DFT results

tetragonal HfZrAg (I4mm, no. 107); WC (remark: doubtful: it includes the strain energy of another functional's geometry); relative total energy (P4/nmm phase taken as zero) -2.36 meV/atom
hexagonal PbO (P63mc, no. 186); HSE06 (remark: doubtful: it includes the strain energy of another functional's geometry); relative total energy (P4/nmm phase taken as zero) 248.4 meV/atom
B2 TiNi (Pm-3m, no. 221); PBEsol (remark: doubtful); relative total energy (P4/nmm phase taken as zero) -44.98 meV/atom
WC (P213); MACE-MPA-0 (machine-learned potential); relative total energy (P4/nmm phase taken as zero) -6.57 meV/atom
orthorhombic NaHSe (Ama2, no. 40); N12 (remark: doubtful: it includes the strain energy of another functional's geometry); relative total energy (P4/nmm phase taken as zero) -23.60 meV/atom
tetragonal FeAlGe (P42/mmc, no. 131); WC (remark: doubtful: it includes the strain energy of another functional's geometry); relative total energy (P4/nmm phase taken as zero) 78.68 meV/atom